Calculations on Coᵢ in A-type La₂O₃ with G0W0@r2SCAN + r2SCAN relaxation energies (remark: a lower state may be missing; less sure for a partly filled d or f shell; r2SCAN misplaces the host's 4f levels; a charge may not be stable; the host's gap may be too narrow; not converged with the cell's size; not checked against measurements) yield a transition level above valence band (-2/-3) of 5.17 eV.